GGA-PBE predicts that hexagonal close-packed rhenium (at p = 2 GPa) has a density of states within about 0.2 eV of the Fermi energy of 0.866 states/eV per atom and an average band velocity magnitude at E_F of 5.402 10⁵ m/s.
PBE+D3 gives AuGa2 (space group Fm-3m, #225) a density of states within about 0.2 eV of the Fermi energy of 0.312 states/eV per atom and an average band velocity magnitude at E_F of 11.11 10⁵ m/s.
GGA-PBEsol gives epsilon-titanium dihydride (space group I4/mmm, #139) (at p = 2.5 GPa) a density of states within about 0.2 eV of the Fermi energy of 0.356 states/eV per atom, an average band velocity magnitude at E_F of 2.619 10⁵ m/s, a ħω_p (directional average) of 3.233 eV, a free-carrier plasma energy in the ab plane of 3.155 eV, a free-carrier plasma energy in the c direction of 3.384 eV and a direction-averaged ρλ of 15.11 10⁻¹⁶ Ω m².
GGA-PBEsol predicts that LaB6 (space group Pm-3m) (-2.4% biaxial strain in the (001) plane) has a density of states within about 0.2 eV of the Fermi energy of 0.123 states/eV per atom, a strain energy E_s of 19.47 meV atom⁻¹ and a half-trace of the in-plane stress tensor (compression negative) of -13.65 GPa.